r2SCAN meta-GGA run on rhombohedral Sc29S35 in R-3, no. 148 finished: energy of formation = -2.1 eV/atom
r2SCAN meta-GGA run on hexagonal LiCo6Ge6 in P6/mmm, no. 191 finished: energy of formation = -0.1 eV/atom
HSE06 hybrid DFT run on monoclinic Sr2CrWO6 in C2/m, no. 12 finished: energy of formation = -2.6 eV/atom
r2SCAN meta-GGA run on rhombohedral Y2RhSe in R-3m, no. 166 finished: energy of formation = -1.4 eV/atom